Calculated properties

## rock-salt PbTe (space group Fm-3m), neutral Te vacancy, 32-atom cell
DFT-PBEsol results
mean outward shift of the defect site's first shell of neighbours: -0.115 Å
largest shift of a host atom: 0.520 Å

## orthorhombic CdMg<sub>3</sub>SeTe<sub>3</sub> (space group Pmm2, No. 25), neutral vacant Te site (next to 1 Cd and 3 Mg), 32-atom supercell
DFT-PBEsol results
mean outward shift of the defect site's first shell of neighbours: -0.339 Å
largest shift of a host atom: 1.073 Å

## tetragonal ordered In<sub>0.5</sub>Al<sub>0.5</sub>N (space group I-42d, No. 122), neutral vacant In site, 32-atom supercell
DFT-PBEsol results
mean outward shift of the defect site's first shell of neighbours: 0.343 Å
largest shift of a host atom: 0.348 Å

## trigonal Y<sub>3</sub>Sc<sub>2</sub>AlN<sub>6</sub> (space group P3m1, No. 156), neutral vacant N site (site 1 of 6), 36-atom supercell
DFT-r2SCAN results
mean outward shift of the defect site's first shell of neighbours: 0.135 Å
largest shift of a host atom: 0.210 Å

## AlGa3Sb4 (space group P-43m), neutral Al vacancy, 32-atom cell
DFT-PBE results
mean outward shift of the defect site's first shell of neighbours: -0.357 Å
largest shift of a host atom: 0.357 Å

## orthorhombic Ag<sub>3</sub>CuNi<sub>2</sub>Sn<sub>2</sub> (space group Amm2, No. 38), neutral vacant Cu site, 32-atom supercell
DFT-PBEsol results
mean outward shift of the defect site's first shell of neighbours: 0.024 Å
largest shift of a host atom: 0.232 Å

## hexagonal CaCoAuAl<sub>9</sub> (space group P-6m2, No. 187), neutral antisite Co on the Al sublattice (10-fold site), 24-atom supercell
DFT-PBEsol results
mean outward shift of the defect site's first shell of neighbours: -0.167 Å
largest shift of a host atom: 0.430 Å

## tetragonal BaMn<sub>2</sub>Sb<sub>2</sub> (space group I4/mmm, No. 139), neutral vacant Ba site, 25-atom supercell
DFT-r2SCAN results
mean outward shift of the defect site's first shell of neighbours: 0.025 Å
largest shift of a host atom: 0.147 Å